{"compound": "low-density non-crystalline InGaZnO4 (mass density 5.24 g/cm³)", "system": "O atom (bonded to 2 In and 2 Zn; to 2 In and 1 Zn without the defect; 3.39 Å from the defect) at interstitial H (charge -1; as a hydroxyl; nearest metals In at 2.6 Å, In at 2.6 Å, Ga at 2.7 Å, Ga at 2.8 Å and In at 2.8 Å)", "method": "HSE06 on r2SCAN geometries", "remark": "such values missed their lab check; a learned potential made the glass; metals trap two of the electrons, and in HSE06 such forms are almost never as stable as charge +1", "quadrupole coupling C_Q of ¹⁷O [MHz]": 4.76}